Formula, Case, Theory, Remark, Result
Si-I, "Au_{Si}-Cᵢ complex, charge -2, spin 1/2, about Cs symmetry, nucleus: C with 3 Si at 1.81 to 1.86 Å, part of the defect and with the most spin", HSE, -, isotropic ¹³C hyperfine coupling a 52.2 MHz; axial ¹³C hyperfine coupling b (A∥ = a + 2b) 44.7 MHz; net spin on the atom (in its Voronoi cell) 0.514 electrons; net s spin on the atom (in its PAW sphere) 0.016 electrons; net p spin on the atom (in its PAW sphere) 0.256 electrons
Sb on Ta's site in amorphous Ta36Si14N50, mean over sites, r²SCAN, a learned potential made the glass, Bader charge of Sb 1.00 e; Bader volume of Sb 16.1 Å³; magnetic moment of Sb 0.0 μB; distance from Sb to its nearest atom 2.11 Å
gaseous WF4Cl⁻, "triplet, anion of: chlorotetrafluorotungsten", ωB97M-V//ωB97X-D3(BJ), "the singlet is spin-contaminated, so the true gap is probably about twice this", electronic energy of the singlet relative to the triplet 0.44 eV
gas-phase protolysis CoCp2 + HCOOH → Co(HCOO)Cp + CpH, -, ωB97M-V//ωB97X-D3(BJ), this method missed its lab check on transition metals' reaction enthalpies, reaction enthalpy at 298 K 8.5 kJ/mol; Gibbs energy of reaction at 100 °C and 1 bar -6.8 kJ/mol; Gibbs energy of reaction at 200 °C and 1 bar -10.8 kJ/mol; Gibbs energy of reaction at 300 °C and 1 bar -14.7 kJ/mol; Gibbs energy of reaction at 400 °C and 1 bar -18.5 kJ/mol